DFT results

Calculations on Mo on Si's site in 4H-SiC (space group P63mc) (4H polytype, quasi-cubic (k) Si site, charge +2, no free-carrier scattering, averaged over directions) with PBEsol (partly with r²SCAN force constants) + T-matrix and Boltzmann transport (remark: the same calculation in r2SCAN missed its lab check on dopants that give free carriers; the defect's scattering is probably a little low; from a small supercell, whose images affect the defect strongly) yield a concentration of defects at which the phonon thermal conductivity at room temperature falls by 10% of 1.6e+18 per cm³ and a concentration of defects at which the phonon thermal conductivity at room temperature falls by 50% of 4e+19 per cm³.
With PBEsol (partly with r²SCAN force constants) + T-matrix and Boltzmann transport, we obtain for Mg-site Sn in cubic magnesia (space group Fm-3m) (neutral) (remark: the same calculation in r2SCAN missed its lab check) a concentration of defects at which the phonon thermal conductivity at room temperature falls by 10% of 1.7e+19 per cm³ and a concentration of defects at which the phonon thermal conductivity at room temperature falls by 50% of 2.5e+20 per cm³.
With HSE06 (partly with r²SCAN force constants) + T-matrix and Boltzmann transport, we obtain for substitutional Ge in cubic diamond (carbon) (neutral) (remark: the same calculation in r2SCAN missed its lab check) a concentration of defects at which the phonon thermal conductivity at room temperature falls by 10% of 1.3e+18 per cm³ and a concentration of defects at which the phonon thermal conductivity at room temperature falls by 50% of 2.1e+19 per cm³.
Calculations on Au on Si's site in β-Si3N4 (space group P63/m) (charge -3, Au relaxed off the site, no free-carrier scattering, averaged over directions) with HSE06 (partly with r²SCAN force constants) + T-matrix and Boltzmann transport (remark: the same calculation in r2SCAN missed its lab check on dopants that give free carriers; the defect's scattering is probably a little low; this method makes the pure crystal's conductivity far too high; a defect's relative effect may be much too large) yield a concentration of defects at which the phonon thermal conductivity at room temperature falls by 10% of 1e+18 per cm³ and a concentration of defects at which the phonon thermal conductivity at room temperature falls by 50% of 1.9e+19 per cm³.
Calculations on Ni at an interstitial site in sapphire (aluminum oxide) (charge +2, 2 unpaired electrons, no free-carrier scattering, averaged over directions) with r²SCAN + T-matrix and Boltzmann transport (remark: this method missed its lab check on dopants that give free carriers; the defect's scattering is probably a little low; leaves out scattering by the defect's spin or reorientation) yield a concentration of defects at which the phonon thermal conductivity at room temperature falls by 10% of 3.2e+19 per cm³ and a concentration of defects at which the phonon thermal conductivity at room temperature falls by 50% of 5.5e+20 per cm³.
With HSE06 (partly with r²SCAN force constants) + T-matrix and Boltzmann transport, we obtain for Ga-site Al in zincblende gallium(III) arsenide (neutral) (remark: the same calculation in r2SCAN missed its lab check) a concentration of defects at which the phonon thermal conductivity at room temperature falls by 10% of 6.7e+19 per cm³.
With r²SCAN + T-matrix and Boltzmann transport, we obtain for Zn-site Er in rhombohedral indium gallium zinc oxide (space group R3m) (ordered model, charge +1, no free-carrier scattering, averaged over directions) (remark: this method missed its lab check on dopants that give free carriers; the defect's scattering is probably a little low; the real, disordered material conducts heat much less well) a concentration of defects at which the phonon thermal conductivity at room temperature falls by 10% of 2e+19 per cm³ and a concentration of defects at which the phonon thermal conductivity at room temperature falls by 50% of 5.2e+20 per cm³.
With HSE06 (partly with r²SCAN force constants) + T-matrix and Boltzmann transport, we obtain for O-site Cl in bixbyite indium(III) oxide (space group Ia-3) (charge +1, no free-carrier scattering) (remark: the same calculation in r2SCAN missed its lab check on dopants that give free carriers; the defect's scattering is probably a little low) a concentration of defects at which the phonon thermal conductivity at room temperature falls by 10% of 1.1e+20 per cm³.
With HSE06 (partly with r²SCAN force constants) + T-matrix and Boltzmann transport, we obtain for B-site C in zincblende boron nitride (charge +1, no free-carrier scattering) (remark: the same calculation in r2SCAN missed its lab check on dopants that give free carriers; the defect's scattering is probably a little low) a concentration of defects at which the phonon thermal conductivity at room temperature falls by 10% of 1.9e+20 per cm³.
With PBEsol (partly with r²SCAN force constants) + T-matrix and Boltzmann transport, we obtain for Fe at an interstitial site in wurtzite aluminum nitride (charge +2, no free-carrier scattering, averaged over directions) (remark: the same calculation in r2SCAN missed its lab check on dopants that give free carriers; the defect's scattering is probably a little low) a concentration of defects at which the phonon thermal conductivity at room temperature falls by 10% of 8.1e+18 per cm³ and a concentration of defects at which the phonon thermal conductivity at room temperature falls by 50% of 9.7e+19 per cm³.
With PBEsol (partly with r²SCAN force constants) + T-matrix and Boltzmann transport, we obtain for Ga-site Sn in alpha-gallium(III) oxide (space group R-3c) (charge +1, no free-carrier scattering, averaged over directions) (remark: the same calculation in r2SCAN missed its lab check on dopants that give free carriers; the defect's scattering is probably a little low) a concentration of defects at which the phonon thermal conductivity at room temperature falls by 10% of 3e+20 per cm³.
With r²SCAN + T-matrix and Boltzmann transport, we obtain for N on Si's site in diamond cubic Si (space group Fd-3m) (neutral, 1 unpaired electron, N relaxed off the site) (remark: this method missed its lab check; leaves out scattering by the defect's spin or reorientation) a concentration of defects at which the phonon thermal conductivity at room temperature falls by 10% of 8.1e+18 per cm³ and a concentration of defects at which the phonon thermal conductivity at room temperature falls by 50% of 1.2e+20 per cm³.
Calculations on Ga-site Sb in α-gallium(III) nitride (charge +2, no free-carrier scattering, averaged over directions) with PBEsol (partly with r²SCAN force constants) + T-matrix and Boltzmann transport (remark: the same calculation in r2SCAN missed its lab check on dopants that give free carriers; the defect's scattering is probably a little low) yield a concentration of defects at which the phonon thermal conductivity at room temperature falls by 10% of 1.5e+19 per cm³ and a concentration of defects at which the phonon thermal conductivity at room temperature falls by 50% of 2.1e+20 per cm³.